DFT results

PET-OMat-S (machine-learned potential) predicts that rhombohedral PtCo$_{3}$SnS$_{2}$ (#166) has an elastic constant C44 of 47.55 GPa.

DFT (PBEsol) predicts that orthorhombic CuInSnO$_{4}$ (#26) has a density of states within about 0.4 eV of the Fermi level of 0.198 states/eV per atom.

revTPSS gives ZrSiO4 (P321) (on the lattice of GeSiO4) an electron effective mass of 0.61 m_e.

DFT (PBEsol) predicts that a freestanding sheet of GeSSe (both in-plane lattice constants changed by +1.5%) (remark: doubtful) has an ionization potential of 6.14 eV.